| formula | space group | system | method | remark | result | observed |
|---|---|---|---|---|---|---|
| YCu4Ga8 | C2/m | neutral C interstitial, 26-atom cell | HSE06 | - | density of states within about 0.4 eV of the Fermi level 0.220 states/eV per atom | - |
| silicon telluride (Si$_2$Te$_3$) | P-31m | - | HSE06 | doubtful: it includes the strain energy of another functional's geometry | energy of formation 0.00 eV/atom | Si2Te3 (P-31c): formation enthalpy -18.6 kcal/mol (298 K) |